Within rev-vdW-DF2, pseudomorphic Rh on Hf(0001) (remark: the same calculation in r2SCAN+rVV10 missed its lab check on wetting) is found to have an incremental formation energy per atom of layer 1 vs. unstrained bulk metal (negative values indicate wetting) of -0.83 eV, a film growth energy per atom for monolayer 2, referenced to the relaxed bulk metal of 1.40 eV, a film growth energy per atom for monolayer 3, referenced to the relaxed bulk metal of 0.41 eV, a Δγ = (EML/sub − E_sub − N E_bulk)/A of -1.51 J/m2, a first-layer binding energy per atom with respect to isolated gas-phase atoms (positive if bound) of 6.94 eV and an energy per atom to bury the first monolayer beneath the top substrate layer of -0.10 eV. Within DFT (PBEsol), a pseudomorphic Pd film on Nb(110) (remark: the same calculation in r2SCAN+rVV10 missed its lab check on wetting) is found to have an incremental formation energy per atom of layer 1 vs. unstrained bulk metal (negative values indicate wetting) of -0.91 eV, a film growth energy per atom for monolayer 2, referenced to the relaxed bulk metal of 0.31 eV, a film growth energy per atom for monolayer 3, referenced to the relaxed bulk metal of 0.18 eV, a Δγ = (EML/sub − E_sub − N E_bulk)/A of -1.92 J/m2, a first-layer binding energy per atom with respect to isolated gas-phase atoms (positive if bound) of 5.35 eV and an energy per atom to bury the first monolayer beneath the top substrate layer of 0.71 eV. Within r2SCAN+rVV10, a pseudomorphic Ta film on Rh(111) (remark: this method missed its lab check on wetting; the slab's magnetism may be an artefact) is found to have an incremental formation energy per atom of layer 1 vs. unstrained bulk metal (negative values indicate wetting) of 0.24 eV, a film growth energy per atom for monolayer 2, referenced to the relaxed bulk metal of 0.32 eV, a film growth energy per atom for monolayer 3, referenced to the relaxed bulk metal of 0.55 eV, a Δγ = (EML/sub − E_sub − N E_bulk)/A of 0.61 J/m2, a first-layer binding energy per atom with respect to isolated gas-phase atoms (positive if bound) of 8.07 eV and an energy per atom to bury the first monolayer beneath the top substrate layer of -1.02 eV. a pseudomorphic Ni film on Rh(110) was studied in r2SCAN+rVV10 (remark: this method missed its lab check on wetting; the slab's magnetism may be an artefact), where its incremental formation energy per atom of layer 1 vs. unstrained bulk metal (negative values indicate wetting) equals -0.12 eV, its film growth energy per atom for monolayer 2, referenced to the relaxed bulk metal equals 0.26 eV, its Δγ = (EML/sub − E_sub − N E_bulk)/A equals -0.19 J/m2, its first-layer binding energy per atom with respect to isolated gas-phase atoms (positive if bound) equals 4.97 eV and its energy per atom to bury the first monolayer beneath the top substrate layer equals 0.21 eV. Within DFT (PBEsol), a pseudomorphic Pt film on Ti(0001) (remark: the same calculation in r2SCAN+rVV10 missed its lab check on wetting; the slab's magnetism may be an artefact) is found to have an incremental formation energy per atom of layer 1 vs. unstrained bulk metal (negative values indicate wetting) of -1.42 eV, a film growth energy per atom for monolayer 2, referenced to the relaxed bulk metal of 0.41 eV, a film growth energy per atom for monolayer 3, referenced to the relaxed bulk metal of 0.27 eV, a Δγ = (EML/sub − E_sub − N E_bulk)/A of -3.12 J/m2 and an energy per atom to bury the first monolayer beneath the top substrate layer of 0.34 eV. Within r2SCAN+rVV10, pseudomorphic V on bare TiN(100) (remark: this method missed its lab check on wetting) is found to have an incremental formation energy per atom of layer 1 vs. unstrained bulk metal (negative values indicate wetting) of 0.87 eV, a film growth energy per atom for monolayer 2, referenced to the relaxed bulk metal of -0.28 eV, a film growth energy per atom for monolayer 3, referenced to the relaxed bulk metal of -0.22 eV, a Δγ = (EML/sub − E_sub − N E_bulk)/A of 1.56 J/m2 and a first-layer binding energy per atom with respect to isolated gas-phase atoms (positive if bound) of 4.04 eV. Within r2SCAN+rVV10, a pseudomorphic Hf film on Ta(100) (remark: this method missed its lab check on wetting) is found to have an incremental formation energy per atom of layer 1 vs. unstrained bulk metal (negative values indicate wetting) of -0.66 eV, a film growth energy per atom for monolayer 2, referenced to the relaxed bulk metal of 0.32 eV, a film growth energy per atom for monolayer 3, referenced to the relaxed bulk metal of 0.08 eV, a Δγ = (EML/sub − E_sub − N E_bulk)/A of -0.98 J/m2, a first-layer binding energy per atom with respect to isolated gas-phase atoms (positive if bound) of 7.35 eV and an energy per atom to bury the first monolayer beneath the top substrate layer of 1.23 eV. pseudomorphic V/fcc-Co(110) was studied in rev-vdW-DF2 (remark: the same calculation in r2SCAN+rVV10 missed its lab check on wetting), where its incremental formation energy per atom of layer 1 vs. unstrained bulk metal (negative values indicate wetting) equals 0.01 eV, its film growth energy per atom for monolayer 2, referenced to the relaxed bulk metal equals 0.23 eV, its film growth energy per atom for monolayer 3, referenced to the relaxed bulk metal equals 0.13 eV, its Δγ = (EML/sub − E_sub − N E_bulk)/A equals 0.02 J/m2 and its energy per atom to bury the first monolayer beneath the top substrate layer equals -0.12 eV. pseudomorphic V on Ni(111) was studied in rev-vdW-DF2 (remark: the same calculation in r2SCAN+rVV10 missed its lab check on wetting), where its incremental formation energy per atom of layer 1 vs. unstrained bulk metal (negative values indicate wetting) equals 0.32 eV, its film growth energy per atom for monolayer 2, referenced to the relaxed bulk metal equals 0.14 eV, its film growth energy per atom for monolayer 3, referenced to the relaxed bulk metal equals 0.25 eV, its Δγ = (EML/sub − E_sub − N E_bulk)/A equals 0.98 J/m2 and its energy per atom to bury the first monolayer beneath the top substrate layer equals -0.58 eV.